Computed values

r2SCAN ΔSCF predicts that a Ga atom (neighbours O at 1.83, 1.86, 1.86 and 1.89 Å; nearest metal Ga at 3.16 Å; 3.61 Å from the defect) at interstitial H (charge +1; as a hydroxyl; nearest metals Ga at 2.5 Å, In at 2.7 Å, In at 2.7 Å, Ga at 2.8 Å and In at 3.1 Å) in amorphous In-Ga oxide (In:Ga = 1:1) (remark: not checked against measurements; a learned potential made the glass; without the cell's charged background, about 0.2 eV higher per unit of positive charge) has a gallium 2p core-level binding energy minus its mean value in the film without defects of 0.24 eV.

rev-vdW-DF2 gives the band of the Mo-O stretch of O bonded to Ga and Mo (one mode per cell) at the reacting site after the step MoO2Cl2 → MoO2Cl* + Cl* on bare (101̄0) facet of GaN (in-plane cell area of 1.0 nm²) (remark: the product may have lower forms) an average length of the stretching bonds of 1.793 Å.

r2SCAN predicts that an O vacancy with added 2 H near the interface of amorphous SiO2 on β-Ga2O3(-201) (1.0 Å into the β-Ga2O3 from interface 1) (remark: one site in one model; a metastable level in HSE06; the passivant doesn't stay bonded at the defect; includes a wider rearrangement of the stack; its depth differs with its charge; the same calculation in HSE06 missed its lab check) has a (+3/+2) charge transition level above the VBM of β-Ga₂O₃ of 0.19 eV.

PBEsol gives interstitial hydrogen next to a molybdenum monovacancy in molybdenite (MoS₂) in P6₃/mmc, no. 194 (2H polytype, at the measured lattice, charge -3, Cs symmetry, local vibrational mode: the 3rd highest of 3, a bend or wag of H across its bond to S) (remark: the structure may be metastable in r2SCAN) a vibrational frequency in the harmonic approximation of 626 1/cm.

r2SCAN on HSE06 geometries predicts that vanadium substituting for indium in bixbyite In₂O₃ (charge +1, spin 1/2, on the In site with 6 O at a mean 2.19 Å, about C2 symmetry, nucleus: In with 6 O at 2.15 to 2.35 Å, 3.37 Å from the atom with the most spin, mean of 2 alike) (remark: the isotropic part lacks core polarization) has a Fermi contact hyperfine parameter a of ¹¹⁵In of 60.2 MHz and an anisotropic ¹¹⁵In hyperfine interaction constant b (A∥ = a + 2b) of 0.80 MHz.

PBEsol on HSE06 geometries predicts that Ga on As's site next to Si on As's site in zinc-blende GaAs in F-43m (charge +1, spin 1, about Cs symmetry, nucleus: As with 4 Ga at 2.45 to 2.48 Å, 3.88 Å from the atom with the most spin, mean of 2 alike) (remark: the ground state is unsure; a mean over unlike nuclei or directions; not a gapped ground state in this method) has a ⁷⁵As NQCC of 22.6 MHz and a site spin magnetisation (Voronoi-cell integration) of 0.037 electrons.

r2SCAN gives tin substituting for gallium next to fluorine substituting for oxygen in beta-Ga₂O₃ (charge 0, on the O site with 3 Ga at 1.84 to 1.94 Å and the Ga site with 6 O at 1.94 to 2.07 Å, atom: O with 2 Ga at 1.82 to 1.83 Å and 1 Sn at 2.13 Å, 2.1 Å from the defect) a ground-state q_Bader(O) of -1.31 e and a shift in the QTAIM atomic charge of O from its value in the defect-free crystal of -0.01 e.

PW6B95-D3(BJ)//ωB97X-D3(BJ) gives the gas-phase ligand-exchange reaction IrCl₃ + Al(C₂H₅)₃ → Ir(C₂H₅)Cl₂ + Al(C₂H₅)₂Cl (remark: not checked against measurements; a species has a lower, rearranged form; strong spin-orbit coupling is left out) an enthalpy change of the reaction at 298 K of -186.5 kJ mol⁻¹.

HSE06-D3(BJ)//r2SCAN+rVV10 gives the etch reaction ScF3(s) + Hdmae(g) → ScF2(dmae)(g) + HF(g) (dmae = 2-dimethylaminoethoxide) of crystalline ScF₃ in Pm-3m (remark: only r2SCAN+rVV10 has a lab check's verdict) an overall reaction energy, normalised to the number of atoms removed of 3.22 eV.

r2SCAN+rVV10 gives the reaction O-H* + SiF4 → O-SiF3* + HF (first ligand exchange) on (101) face of α-cristobalite (SiO₂) bearing 4.9 single silanols (≡Si–OH) per square nanometre (in-plane supercell area of 1.63 nm²) a zero-point energy correction to the activation barrier from the adsorbed state of -0.05 eV, a change in zero-point energy from the separated reactants to the transition state of -0.03 eV, a ZPE correction to E_ads (before reaction) of 0.03 eV and a ΔZPE (separated reactants → separated products) of -0.08 eV.

r2SCAN on HSE06 geometries predicts that yttrium substituting for hafnium next to tungsten substituting for hafnium in ordered Hf₀.₅Zr₀.₅O₂ in Pc, no. 7 (polar orthorhombic phase, Hf and Zr in alternate (001) planes, charge 0, spin 1/2, about C1 symmetry, nucleus: Zr with 7 O at 2.02 to 2.27 Å, 3.41 Å from the atom with the most spin) has a site spin magnetisation (Voronoi-cell integration) of 0.010 electrons.

HSE06 on r2SCAN+rVV10 geometries predicts that tetragonal (P42/nmc) ZrO2 with Sc on 12.5% of the cation sites and Mo on 6.25% of the cation sites (stress-free, one quasi-random Zr26Sc4Mo2O64 cell) (remark: not checked against measurements) has a HOMO energy relative to the polar Pca2_1 phase, anion-aligned of -0.17 eV and a conduction-band offset relative to the polar Pca21 phase (anion-aligned) of 0.39 eV.

r2SCAN predicts that Ga on Ge's site next to In on Ge's site in diamond-cubic Ge in Fd-3m (net spin 1 μB at charge -1 and 0 μB at charge -2) (remark: a lower electronic state was found; the pair isn't bound at some charges) has an offset ΔQ of the potential energy curve minima for charge states -1 and -2 of 1.86 amu^½ Å and a peak atomic displacement for the -1/-2 charge-state pair of 0.07 Å.

HSE06 gives a substitutional oxygen dopant next to a substitutional magnesium dopant in cubic diamond (C) (charge +2, spin 1, about C3v symmetry, nucleus: C with 4 C at 1.48 to 1.55 Å, 1.48 Å from the atom with the most spin, mean of 3 alike) a smallest-magnitude principal value of the ¹³C hyperfine tensor of -5.58 MHz, a ¹³C hyperfine tensor eigenvalue with the second-largest absolute value of -8.55 MHz, a principal ¹³C hyperfine coupling constant of largest magnitude of -9.00 MHz and a core polarisation term of the ¹³C isotropic HFCC of 0.12 MHz.

HSE06 predicts that arsenic substituting for oxygen in baddeleyite (ZrO₂) (oxygen site having 3 zirconium neighbours, mean distance 2.09 Å, excess of spin-up over spin-down worth 0 μB at charge +1 and 1 μB at charge 0, charge +1 relaxed to a metastable form) (remark: it has rearranged away from the named sites; one charge is never the lowest (negative U)) has an offset ΔQ of the potential energy curve minima for charge states +1 and 0 of 4.81 amu^½ Å and a peak atomic displacement for the +1/0 charge-state pair of 0.45 Å.

rev-vdW-DF2 gives Nb(CH₃)₃Cl₂ on Si-terminated NbSi₂(101̄2) with 7.8 Cl atoms per nm² preadsorbed (in-plane cell area 1.53 nm²) (remark: this method missed its lab check on clean surfaces; the surface itself rearranges; an adsorbed state may be short-lived; the layer has a lower arrangement that the search missed; it binds differently on the clean surface) a change in adsorbate binding energy from the clean surface (positive = weakened, negative = strengthened) of 1.24 eV.

r2SCAN predicts that a carbon monovacancy next to magnesium substituting for silicon in 4H-SiC (charge-state-specific ground-state geometry) (remark: not checked against measurements) has a relaxation volume ΔV_rel of the +1 charge state, Fermi energy at the valence band edge of 4.3 Å³, a relaxation volume at charge +1, Fermi level at the bottom of the conduction band of 4.6 Å³, a strain derivative of the defect formation energy, dE_f/dε, for biaxial tension in the (001) plane, q = +1, EF at the VBM of -102 meV/%, a strain derivative of the defect formation energy for uniaxial stress along [100] (tensile strain positive), charge state +1, EF at the VBM, minimum over defect orientations of -62 meV/% and a max. dE_f/dε over orientations (uniaxial stress ∥ [100], tensile ε > 0, q = +1, EF = E_VBM) of 2 meV/%.

RPBE on r2SCAN geometries gives Fe on Al's site in ScAl in Pm-3m (remark: not checked against measurements) a heat of solution of iron (references: bulk Fe and bulk Al) of 0.41 eV.

ωB97M-V//ωB97X-D3(BJ) predicts that the prereaction complex for the ligand exchange WOF₄(g) + Al(C₂H₅)₃(g) → WO(C₂H₅)F₃(g) + Al(C₂H₅)₂F(g) (singlet spin state) (remark: not checked against measurements) has a H − H(separated reactants) at 298 K of -41.6 kJ mol⁻¹.

r2SCAN+rVV10 gives Cr_1 on clean TaC(100) a shortest distance to an C atom at the most stable adsorption site of 1.99 Å, a height h at the preferred adsorption site, above the top atom of the clean surface of 1.93 Å, a Bader charge in the ground-state adsorption site of 0.36 e and a magnitude of the Hirshfeld atomic spin population N↑ − N↓ of the adatom at the minimum-energy site of 4.20 Bohr magnetons.

harmonic transition-state theory on optB88-vdW//rev-vdW-DF2 gives the reaction chd* → cyclo[CH2CHCHCHCHCH]* + H* on Mo(110) precovered with 2.3 (EtCp) per nm² (1.75 nm² cell, chd: 1,3-cyclohexadiene) (remark: the same calculation in rev-vdW-DF2 missed its lab check on clean surfaces' barriers; may be too fast, as any rise to the separated fragments isn't counted) a log10 of the forward rate coefficient in s⁻¹ at 200 °C of 12.1, a log10 of the forward rate coefficient in s⁻¹ at 300 °C of 12.3 and a log10 of the forward rate coefficient in s⁻¹ at 400 °C of 12.4.

HSE06 ΔSCF on r2SCAN+rVV10 geometries gives a Cl atom (bonded to Si, and to 2 Hf of the surface; one of 2 alike) of intact adsorbed SiCl4 on pristine monoclinic HfO₂(001) (0.95 nm⁻² coverage) (remark: not checked against measurements; the surface is metastable, as it has a lower form; at best metastable, as a reacted form is lower) a Cl 2p3/2 binding energy minus that of Cl bonded to Si in gaseous SiCl₄ of -2.05 eV.

r2SCAN+rVV10 gives one vanadium atom on an unsupported GaS monolayer with one sulfur vacancy on the upper side (adsorption minimum, atom coming from beneath the sheet) (remark: this method missed its lab check) an out-of-plane position relative to the sheet center plane of -3.70 Å.

r2SCAN predicts that a normal Hf–O bond near the HfO₂/Si interface on the (001) face (1.7 Å into the amorphous HfO2 from interface 1, the upper (001) face of Si against HfO2, total charge 0, reaction: among the atoms of Hf-O + HF, a step that breaks Si-O, O-Hf, O-H and Hf-F and forms Si-F, O-H and O-Hf) (remark: one path at one site in one model; a more direct path may be much lower; an end point may not be fully relaxed; not checked against measurements) has a transition-state energy relative to the isolated neutral site and gas-phase HF of 1.55 eV.